| formula | symmetry | functional | remark | result | experiment |
|---|---|---|---|---|---|
| rhombohedral AlGa3N3Sb | R3m, rhombohedral | PET-OMat-S (machine-learned potential) | - | VRH shear modulus G 53.00 GPa; Hill Young's modulus EH 136.7 GPa; elastic modulus C11 184.3 GPa; elastic modulus C12 76.75 GPa; elastic modulus C13 62.88 GPa; elastic modulus C33 202.6 GPa | - |
| hexagonal MgCaGe | P63/mmc, hexagonal | SevenNet-0 (machine-learned potential) | - | VRH shear modulus G 18.55 GPa; Hill Young's modulus EH 48.78 GPa; elastic modulus C11 84.72 GPa; elastic modulus C12 49.91 GPa; elastic modulus C13 28.84 GPa; elastic modulus C33 44.80 GPa | - |
| tetragonal Bi2O2Se | I4/mmm, tetragonal | r2SCAN meta-GGA | - | VRH shear modulus G 27.45 GPa; Hill Young's modulus EH 74.51 GPa; elastic modulus C11 168.1 GPa; elastic modulus C12 75.95 GPa; elastic modulus C13 45.54 GPa | Young's modulus = 59.9 GPa |
| CaInN | P4/nmm | PET-MAD-S 1.6 (machine-learned potential) | - | VRH shear modulus G 45.71 GPa; Hill Young's modulus EH 113.7 GPa; elastic modulus C11 120.2 GPa; elastic modulus C12 39.84 GPa; elastic modulus C13 44.14 GPa; elastic modulus C33 182.5 GPa | - |
| triclinic AlAgGeSeS3 | P1, triclinic | GGA-PBEsol | - | VRH shear modulus G 21.12 GPa; Hill Young's modulus EH 53.75 GPa; highest Gamma-point phonon wavenumber of the calculated cell 432.0 cm⁻¹; enthalpy of mixing ΔH_mix from the I-4 end members AgAlGeSe4 and AgAlGeS4 2.363 meV per atom; νH 0.272; polycrystalline longitudinal elastic wave velocity vl 4.053 km s⁻¹ | - |
| orthorhombic Au2Sr2AsPO8 | Amm2, orthorhombic | MACE-MPA-0 (machine-learned potential) | - | VRH shear modulus G 30.44 GPa; Hill Young's modulus EH 81.79 GPa; highest Gamma-point phonon wavenumber of the calculated cell 903.5 cm⁻¹; νH 0.344; polycrystalline longitudinal elastic wave velocity vl 4.527 km s⁻¹; transverse elastic wave velocity in the polycrystal 2.210 km s⁻¹ | - |
| trigonal LiCsTeCl6 | P312, trigonal | PET-MAD-S 1.6 (machine-learned potential) | - | VRH shear modulus G 8.17 GPa; Hill Young's modulus EH 20.83 GPa; elastic modulus C11 25.58 GPa; elastic modulus C12 9.82 GPa; elastic modulus C13 10.37 GPa; elastic modulus C33 26.45 GPa | - |
| rhombohedral RhNa2CsCl6 | R-3, rhombohedral | MACE-MPA-0 (machine-learned potential) | - | VRH shear modulus G 7.54 GPa; Hill Young's modulus EH 19.37 GPa; elastic modulus C11 27.60 GPa; elastic modulus C12 9.62 GPa; elastic modulus C13 7.92 GPa; elastic modulus C33 28.25 GPa | - |
| Ca4Pt2FeNiN2 | I4/mmm | MACE-MPA-0 (machine-learned potential) | - | VRH shear modulus G 47.38 GPa; Hill Young's modulus EH 120.3 GPa; highest Gamma-point phonon wavenumber of the calculated cell 764.3 cm⁻¹; enthalpy of mixing ΔH_mix from the P4/mmm end members Ca2PtNiN and Ca2PtFeN -12.82 meV per atom; νH 0.269; polycrystalline longitudinal elastic wave velocity vl 4.785 km s⁻¹ | - |
| GaAl4Sb5 | R3m | PET-OMAD-S+D3(BJ) (machine-learned potential) | - | VRH shear modulus G 29.11 GPa; Hill Young's modulus EH 74.40 GPa; elastic modulus C11 101.0 GPa; elastic modulus C12 36.62 GPa; elastic modulus C13 30.09 GPa; elastic modulus C33 106.7 GPa | - |
| AlGa3P3As | Pm | GGA-PBEsol | - | VRH shear modulus G 47.70 GPa; Hill Young's modulus EH 119.6 GPa; νH 0.254; Vickers hardness predicted by an empirical model 7.202 GPa; polycrystalline longitudinal elastic wave velocity vl 5.990 km s⁻¹ | - |
| tetragonal In3PtLa | I4mm, tetragonal | PET-OMAD-S (machine-learned potential) | doubtful: it relaxed to a cell whose proportions differ from the given one's by over 8% | VRH shear modulus G 28.09 GPa; Hill Young's modulus EH 74.53 GPa; elastic modulus C11 98.82 GPa; elastic modulus C12 62.55 GPa; elastic modulus C13 52.90 GPa; elastic modulus C33 110.1 GPa | - |